Computed values

SnSi2 in I-4m2
functional: B3LYP
calculated smallest direct gap: 1.514 eV